gas-phase dissociation GeMe2Cl → GeMe2 + Cl
functional: PBE0-D3(BJ)//ωB97X-D3(BJ)
remark: not checked against measurements; a structure keeps a stray imaginary mode
bond dissociation energy at 0 K: 3.26 eV

dissociation of gaseous AsH2(CF3) into AsH2 and CF3
functional: CCSD(T)//ωB97X-D3(BJ)
remark: not checked against measurements
bond dissociation energy at 0 K: 2.70 eV

gas-phase SbFCl2 fragmenting into SbFCl and atomic chlorine
functional: CCSD(T)//ωB97X-D3(BJ)
remark: not checked against measurements
bond dissociation energy at 0 K: 3.48 eV

Se(CF3) → Se + CF3 (gas phase)
functional: r²SCAN-D4//ωB97X-D3(BJ)
remark: not checked against measurements
bond dissociation energy at 0 K: 2.58 eV

the gas-phase dissociation MoCl(CO)3 → Mo(CO)3 + Cl
functional: B2GP-PLYP-D3(BJ)//ωB97X-D3(BJ)
remark: not checked against measurements
bond dissociation energy at 0 K: 3.52 eV

the gas-phase dissociation WOI → WO + I
functional: B2GP-PLYP-D3(BJ)//ωB97X-D3(BJ)
remark: not checked against measurements; a ground state's spin is unsure
bond dissociation energy at 0 K: 3.18 eV

the gas-phase dissociation BCl3(OMe2) → BCl3 + Me2O
functional: B2GP-PLYP-D3(BJ)//ωB97X-D3(BJ)
remark: not checked against measurements
bond dissociation energy at 0 K: 0.52 eV

gas-phase dissociation C3H8 → iPr + H, parent molecule: propane
functional: PBE0-D3(BJ)//ωB97X-D3(BJ)
remark: not checked against measurements
bond dissociation energy at 0 K: 3.96 eV

gas-phase dissociation Ru(CO)3(PMe3) → Ru(CO)2(PMe3) + CO
functional: B2GP-PLYP-D3(BJ)//ωB97X-D3(BJ)
remark: not checked against measurements
bond dissociation energy at 0 K: 2.01 eV

gas-phase FeCl3 fragmenting into FeCl2 and atomic chlorine
functional: ωB97M-V//ωB97X-D3(BJ)
remark: not checked against measurements
bond dissociation energy at 0 K: 2.15 eV

the gas-phase dissociation RuI(CO)3 → Ru(CO)3 + I
functional: B2GP-PLYP-D3(BJ)//ωB97X-D3(BJ)
remark: not checked against measurements
bond dissociation energy at 0 K: 2.33 eV

gas-phase RuCl2Br2 fragmenting into RuCl2Br and atomic bromine
functional: B2GP-PLYP-D3(BJ)//ωB97X-D3(BJ)
remark: not checked against measurements
bond dissociation energy at 0 K: 2.26 eV

the gas-phase dissociation ZnH(SMe) → ZnH + SMe
functional: ωB97M-V//ωB97X-D3(BJ)
remark: not checked against measurements
bond dissociation energy at 0 K: 3.35 eV

the gas-phase dissociation WCl(OH) → WCl + OH
functional: r²SCAN-D4//ωB97X-D3(BJ)
remark: not checked against measurements; a ground state's spin is unsure
bond dissociation energy at 0 K: 4.64 eV

dissociation of gaseous ZrCl3(O2CH) into ZrCl3 and O2CH
functional: B2GP-PLYP-D3(BJ)//ωB97X-D3(BJ)
remark: not checked against measurements
bond dissociation energy at 0 K: 5.48 eV

the gas-phase dissociation SiH2MeCl → SiHMeCl + H
functional: B2GP-PLYP-D3(BJ)//ωB97X-D3(BJ)
remark: not checked against measurements
bond dissociation energy at 0 K: 3.84 eV

the gas-phase dissociation 1-C6H12 → CH3CH2CH2CHCHCH2 + H, parent molecule: 1-hexene
functional: PBE0-D3(BJ)//ωB97X-D3(BJ)
remark: not checked against measurements
bond dissociation energy at 0 K: 3.37 eV

gas-phase dissociation Fe(chd)(CO)2 → Fe(CO)2 + chd, chd: 1,3-cyclohexadiene
functional: B2GP-PLYP-D3(BJ)//ωB97X-D3(BJ)
remark: not checked against measurements; a ground state's spin is unsure; spin-contaminated
bond dissociation energy at 0 K: 2.50 eV

gas-phase dissociation InEt2Cl → InEtCl + C2H5
functional: ωB97M-V//ωB97X-D3(BJ)
remark: not checked against measurements
bond dissociation energy at 0 K: 2.41 eV

gas-phase TaCl2Br2 fragmenting into TaCl2Br and atomic bromine
functional: ωB97M-V//ωB97X-D3(BJ)
remark: not checked against measurements; a ground state's spin is unsure
bond dissociation energy at 0 K: 3.70 eV

gas-phase dissociation IrCp(CNMe) → IrCp + CNMe, CNMe: methyl isocyanide
functional: ωB97M-V//ωB97X-D3(BJ)
remark: not checked against measurements; far from the other functionals; a ground state's spin is unsure
bond dissociation energy at 0 K: 2.78 eV

gas-phase dissociation GaH2(NMe2) → GaH(NMe2) + H
functional: PBE0-D3(BJ)//ωB97X-D3(BJ)
remark: not checked against measurements
bond dissociation energy at 0 K: 3.34 eV

gas-phase dissociation SnH2(OMe2) → SnH2 + Me2O
functional: r²SCAN-D4//ωB97X-D3(BJ)
remark: not checked against measurements
bond dissociation energy at 0 K: 0.69 eV

gas-phase AsI3 fragmenting into AsI2 and atomic iodine
functional: CCSD(T)//ωB97X-D3(BJ)
remark: not checked against measurements
bond dissociation energy at 0 K: 1.79 eV